{"compound": "P2/c InTaO4(010) on P42/mnm MgTa2O6(101)", "method": "r2SCAN+rVV10", "separation work [J/m^2]": 1.35, "shortest interfacial contact distance [Å]": 2.00, "interface dipole potential [eV]": 0.386}
{"compound": "TiNiSi-type MnCoSi", "method": "DFT (r2SCAN)", "magnetic moment [μ_B/atom]": 1.32}
{"compound": "ZnTe(110) with a Zr overlayer", "method": "DFT (r2SCAN)", "interfacial energy per unit area (γ_int) [J/m^2]": -0.155}
{"compound": "Pm-3n Cr3Si(111)/Pmn2_1 TaIrTe4(001)", "method": "r2SCAN+rVV10", "separation work [J/m^2]": 1.65, "shortest interfacial contact distance [Å]": 2.57, "Φ(Cr3Si) − Φ(TaIrTe4) [eV]": -0.395}
{"compound": "Pnnm FeAs2(101)/I4/mmm Sr3Ti2O7(001)", "method": "r2SCAN+rVV10", "separation work [J/m^2]": 0.785, "shortest interfacial contact distance [Å]": 1.93, "interface dipole potential [eV]": 3.25}
{"compound": "Fm-3m LaBi(100) contact on F-43m ZnSe(110)", "method": "r2SCAN+rVV10 with HSE06 band edges", "remark": "this method failed a lab check: a barrier's change between two metals on one substrate", "n-type Schottky barrier [eV]": 0.729, "p-type Schottky barrier [eV]": 1.61}
{"compound": "Cmcm Pd3Te2(010)/Fm-3m CaO(100)", "method": "r2SCAN+rVV10", "shortest interfacial contact distance [Å]": 2.22, "interface dipole potential [eV]": 1.79}
{"compound": "vertical PtSeS/SnS heterostructure of monolayers", "method": "r2SCAN+rVV10 with HSE06 band edges", "remark": "this method failed a lab check: barrier for holes", "VBO (SnS relative to PtSeS) [eV]": 1.12}
{"compound": "C2/m Ni3Sn4(20-1)/P6/mmm ZrB2(10-11)", "method": "r2SCAN+rVV10", "separation work [J/m^2]": 2.68, "shortest interfacial contact distance [Å]": 1.98, "Φ(Ni3Sn4) − Φ(ZrB2) [eV]": 0.254}
{"compound": "I4mm Pb2ZrTiO6(100) [perovskite (110)]/Fd-3m Ge(110), coincidence cell 2", "method": "r2SCAN+rVV10", "separation work [J/m^2]": 1.55, "shortest interfacial contact distance [Å]": 1.87, "interface dipole potential [eV]": -0.657}
{"compound": "Fd-3m YNi2(111)/I4/mcm CuAl2(110)", "method": "r2SCAN+rVV10", "separation work [J/m^2]": 3.47, "shortest interfacial contact distance [Å]": 2.44, "Φ(YNi2) − Φ(CuAl2) [eV]": -0.678}
{"compound": "Cmcm BaPdS2(110)/P-31m SrSb2O6(11-20)", "method": "r2SCAN+rVV10", "separation work [J/m^2]": 0.727, "shortest interfacial contact distance [Å]": 2.49, "interface dipole potential [eV]": -1.91}
{"compound": "β-Al0.75In0.25GaO3/β-Ga2O3 on β-Al0.25In0.25Ga1.5O3(−201)", "method": "a dielectric-dependent hybrid with spin–orbit coupling", "remark": "this method failed a lab check: barrier for holes", "VBO (β-Al0.75In0.25GaO3 relative to β-Ga2O3) [eV]": 0.0347}
{"compound": "interface of GaP with GaAs, coherently strained to (110)-oriented GaAs0.5P0.5", "method": "HSE06 with spin–orbit coupling", "CBO (GaAs relative to GaP) [eV]": -0.110, "VBO (GaP relative to GaAs) [eV]": -0.560, "calculated band gap of GaP [eV]": 2.10, "calculated band gap of GaAs [eV]": 1.43}
{"compound": "BN on BiITe", "method": "r2SCAN+rVV10 with HSE06 band edges", "CBO (BN relative to BiITe) [eV]": 3.53}
{"compound": "Pm-3m MgAg(100)/P2_13 CoSi(100)", "method": "r2SCAN+rVV10", "separation work [J/m^2]": 2.18, "shortest interfacial contact distance [Å]": 2.45, "Φ(MgAg) − Φ(CoSi) [eV]": -1.13}
{"compound": "R-3m PdCoO2(0001)/P4_2/mnm SnO2(101)", "method": "r2SCAN+rVV10", "shortest interfacial contact distance [Å]": 1.98, "interface dipole potential [eV]": -1.97}
{"compound": "R32 Ni3Se2(10-11)/P4/nmm LaOCl(001)", "method": "r2SCAN+rVV10", "remark": "this method failed a lab check: work of separation", "separation work [J/m^2]": 0.683}
{"compound": "Mn4FeGa3", "space_group": "P-31m, No. 162", "method": "DFT (r2SCAN)", "remark": "the magnetic order is undecided", "maximum local magnetic moment [μB]": 3.62, "spontaneous magnetization [T]": 1.63, "abs((N_↑ − N_↓)/(N_↑ + N_↓)) at E_F [%]": 53, "ferromagnetic stabilization energy relative to the lowest competing magnetic order [meV per magnetic atom]": 1}
{"compound": "P6_3mc BeO(10-10)/Fm-3m SrSe(100)", "method": "r2SCAN+rVV10", "separation work [J/m^2]": 1.14, "shortest interfacial contact distance [Å]": 2.43, "interface dipole potential [eV]": 0.911}
{"compound": "Sb2Te2Se on WS2", "method": "r2SCAN+rVV10 with HSE06 band edges", "remark": "this method failed a lab check: barrier for holes", "VBO (WS2 relative to Sb2Te2Se) [eV]": -0.639}
{"compound": "Fm-3m BaO(100) on Pnma Sb2S3(100)", "method": "r2SCAN+rVV10", "separation work [J/m^2]": 0.344, "shortest interfacial contact distance [Å]": 3.38, "interface dipole potential [eV]": -0.963}
{"compound": "Sb(0001)/LiGaO2(010) interface", "method": "r2SCAN+rVV10", "remark": "this method failed a lab check: a work of adhesion's change between two substrates", "ideal work of separation (W_sep) [J/m^2]": 0.440}
{"compound": "vertical HfNCl/WTe2 heterostructure of monolayers", "method": "r2SCAN+rVV10 with HSE06 band edges", "CBO (HfNCl relative to WTe2) [eV]": -0.575}
{"compound": "Pmmn Ag3Sn(001) contact on Fm-3m MgO(100)", "method": "r2SCAN+rVV10 with HSE06 band edges", "remark": "this method failed a lab check: a barrier's change between two metals on one substrate", "n-type Schottky barrier [eV]": 3.49, "p-type Schottky barrier [eV]": 3.20}
{"compound": "I4/mmm MoSi2(101) contact on Fd-3m La2Hf2O7(110), coincidence cell 2", "method": "r2SCAN+rVV10 with HSE06 band edges", "remark": "this method failed a lab check: a barrier's change between two metals on one substrate", "n-type Schottky barrier [eV]": 2.41, "p-type Schottky barrier [eV]": 3.50}
{"compound": "Im-3m Li(100) contact on Cmcm Al2TiO5(011)", "method": "r2SCAN+rVV10 with HSE06 band edges", "remark": "this method failed a lab check: a barrier's change between two metals on one substrate", "n-type Schottky barrier [eV]": 0.387, "p-type Schottky barrier [eV]": 4.34}
{"compound": "Fm-3m VN(100)/C2/c Ta2O5(100)", "method": "r2SCAN+rVV10", "shortest interfacial contact distance [Å]": 2.01, "interface dipole potential [eV]": -0.806}
{"compound": "P-3m1 TiSe2(0001) on P63mc AlN(10-10), fit 3", "method": "r2SCAN+rVV10", "shortest interfacial contact distance [Å]": 2.55, "interface dipole potential [eV]": 0.276}
{"compound": "Pnma Sb2S3(100)/P4_2/mnm ZnF2(100)", "method": "r2SCAN+rVV10", "separation work [J/m^2]": 0.297, "shortest interfacial contact distance [Å]": 2.46, "interface dipole potential [eV]": -1.41}
{"compound": "P4/mmm TaRu(101)/P4_2/mnm MgSb2O6(100)", "method": "r2SCAN+rVV10", "shortest interfacial contact distance [Å]": 2.06, "interface dipole potential [eV]": -1.36}
{"compound": "R-3c Al2O3(01-12) covered by Pna2_1 MgSiN2(010)", "method": "r2SCAN+rVV10 with HSE06 band edges", "VBO (MgSiN2 relative to Al2O3) [eV]": 1.47, "CBO (MgSiN2 relative to Al2O3) [eV]": -1.14}